EuRh2As2 (I4/mmm)
functional: r2SCAN+U
mean spins with what they induce (Eu): 7.19 μB

Hf$_2$Cr$_3$Mn (No. 12)
functional: r²SCAN
field gradient Vzz (Hf): -1.78 ×10²¹ V/m²
field gradient's asymmetry (Hf): 0.46
quadrupole coupling size (Hf): 145 MHz
highest NQR line (Hf): 30.5 MHz
field gradient Vzz (Mn): -2.91 ×10²¹ V/m²
field gradient's asymmetry (Mn): 0.37

NaCaFeF$_6$ (No. 150)
functional: r2SCAN+U
nearest neighbours (Fe–F): 1.94 Å
nearest neighbours (Na–F): 2.20 Å
nearest neighbours (Ca–F): 2.25 Å

La$_4$CoInTe (No. 63)
functional: r²SCAN
interband ε2 (0.5 eV): 48
interband ε2 (0.75 eV): 34
interband ε2 (1 eV): 27
interband ε2 (1.25 eV): 23
interband ε2 (1.5 eV): 20
interband ε2 (2 eV): 13

YAu$_2$Al$_3$ (No. 12)
functional: r²SCAN
wavelength (dip in reflectance): 590 nm
reflectance (dip in reflectance): 51 %

Mn3OF8 (P-1)
functional: r2SCAN+U
volume: 11.8 Å³ per atom

Y$_3$Sc$_2$Zn$_3$ (No. 71)
functional: r²SCAN
states at the Fermi level per eV per atom of its element (Y 4d): 1.46
states at the Fermi level per eV per atom of its element (Sc 3d): 1.57
states at the Fermi level per eV per atom of its element (Zn 3d): 0.024

C$_3$H$_4$N$_2$O$_2$ (No. 15)
functional: r2SCAN+rVV10
mean electron effective mass: 1.90 electron masses

Ba$_3$MgH$_8$ (No. 186)
functional: r²SCAN
distance to the next valence band: 0.54 eV

TlSrAsS$_4$ (No. 11)
functional: r2SCAN + SOC
r2SCAN gap with the coupling: 1.95 eV

BaPb(SO$_4$)$_2$ (No. 26)
functional: r²SCAN
field gradient Vzz (Ba): -9.66 ×10²¹ V/m²
field gradient's asymmetry (Ba): 0.24
quadrupole coupling size (Ba): 55.1 MHz
highest NQR line (Ba): 27.8 MHz
field gradient Vzz (Pb): -3.86 ×10²¹ V/m²
field gradient's asymmetry (Pb): 0.77

Ag$_2$GaSbS$_4$ (No. 31)
functional: r²SCAN
field gradient Vzz (Ag): 4.69 ×10²¹ V/m²
field gradient's asymmetry (Ag): 0.76
field gradient Vzz (Ga): -4.13 ×10²¹ V/m²
field gradient's asymmetry (Ga): 0.68
quadrupole coupling size (Ga): 17.1 MHz
highest NQR line (Ga): 9.18 MHz

TeS$_7$Br$_2$ (No. 62)
functional: r2SCAN+rVV10
formation energy: -0.11 eV per atom

FrAsSe$_3$ (No. 4)
functional: r2SCAN+rVV10
calculated least direct gap: 1.65 eV
calculated band gap with spin-orbit coupling: 1.56 eV
calculated least direct gap with spin-orbit coupling: 1.57 eV

Zr$_6$Ga$_2$B (No. 189)
functional: r²SCAN
interband ε2 (3 eV): 14
interband ε2 (5 eV): 10

Ni₂LaSrSb₂ (P3̄m1)
functional: r²SCAN
nearest neighbours (Ni–Sb): 2.52 Å
nearest neighbours (La–Ni): 3.25 Å
nearest neighbours (Sr–Sb): 3.39 Å

La5As2O10Cl (C2/m)
functional: r2SCAN shifted to the HSE06 gap
refractive index at long wavelengths: 1.99
electronic permittivity: 3.95
refractive index at 589 nm: 2.03
birefringence at long wavelengths: 0.065
birefringence at 589 nm: 0.070
Abbe number: 34

Ti$_2$IrZn (No. 63)
functional: r²SCAN
mean Bader basin volume (Ti): 10.1 Å³
mean Bader basin volume (Ir): 23.8 Å³
mean Bader basin volume (Zn): 15.8 Å³

Ac$_2$AlVO$_6$ (No. 12)
functional: r2SCAN+U
mean Bader charge (Al): 2.59 e
mean Bader charge (Ac): 2.27 e
mean Bader charge (V): 1.92 e
mean Bader charge (O): -1.51 e

Y$_2$CF$_2$ (No. 164)
functional: HSE06
calculated band gap: 1.95 eV

BaAg$_4$Ga$_2$ (No. 65)
functional: r²SCAN
interband ε2 (0.5 eV): 50
interband ε2 (0.75 eV): 39
interband ε2 (1 eV): 26
interband ε2 (1.25 eV): 21
interband ε2 (1.5 eV): 17
interband ε2 (2 eV): 15

Pd2Cu3Zn (C2/m)
functional: r²SCAN
interband ε2 (0.5 eV): 113
interband ε2 (0.75 eV): 55
interband ε2 (1 eV): 24
interband ε2 (1.25 eV): 15
interband ε2 (1.5 eV): 15
interband ε2 (2 eV): 13

MnPF (No. 2)
functional: r²SCAN
mean Bader charge (Mn): 1.34 e
mean Bader charge (P): -0.53 e
mean Bader charge (F): -0.82 e

K$_2$Se$_2$O$_7$ (No. 15)
functional: r2SCAN shifted to the HSE06 gap
onset of direct absorption at 1 per μm: 5.89 eV
calculated onset above band gap: 0.54 eV
onset of direct absorption at 10 per μm: 6.41 eV
direct absorption at 589 nm: 0.00 per μm
efficiency of an ideal solar cell 0.5 μm thick by direct absorption: 0.0 %

Sc$_4$Ni$_2$PtAu (No. 166)
functional: r²SCAN
log moment slope with log volume: 12.5
hydrostatic bulk modulus: 123 GPa

LaSn$_3$Se$_6$ (No. 11)
functional: HSE06
calculated band gap: 0.00 eV

Pd2Pt5In (Pbam)
functional: r²SCAN
nearest neighbours (Pd–In): 2.76 Å
nearest neighbours (Pd–Pt): 2.77 Å
nearest neighbours (Pt–Pt): 2.77 Å

YZrGa3 (Cmcm)
functional: r²SCAN
plasma frequency: 3.29 eV
rms Fermi velocity: 4.71 ×10⁵ m/s
resistivity times mean free path: 22.2 ×10⁻¹⁶ Ω m²
lowest plasma frequency: 1.87 eV
highest plasma frequency: 4.29 eV
resistivity times mean free path along best axis: 12.9 ×10⁻¹⁶ Ω m²

Mn$_2$Co$_2$RhPtAl$_2$ (No. 115)
functional: r²SCAN
sizes of spin moments (with spin-orbit coupling, Mn): 3.46 μB
sizes of spin moments (with spin-orbit coupling, Co): 1.30 μB
sizes of spin moments (with spin-orbit coupling, Rh): 0.25 μB
sizes of spin moments (with spin-orbit coupling, Pt): 0.19 μB
net spin moment (with spin-orbit coupling): 9.27 μB per formula unit

KYGe$_2$Br$_8$ (No. 2)
functional: r2SCAN + SOC
valence spin splitting: 0.00 meV
valence spin splitting coefficient α: 0.00 eV Å
conduction spin splitting: 0.00 meV
conduction spin splitting coefficient α: 0.00 eV Å

CrMnPt14 (P4/mmm)
functional: r²SCAN
plasma frequency: 5.38 eV
rms Fermi velocity: 3.64 ×10⁵ m/s
resistivity times mean free path: 6.90 ×10⁻¹⁶ Ω m²
lowest plasma frequency: 4.99 eV
highest plasma frequency: 5.56 eV
resistivity times mean free path along best axis: 6.65 ×10⁻¹⁶ Ω m²

SrGaBrCl2 (P21/m)
functional: r2SCAN+rVV10
hole mass (at 6° from a): 1.7 m_e
hole mass (at 6° from the normal to the ab plane): 2.6 m_e
hole mass (along b): 6.7 m_e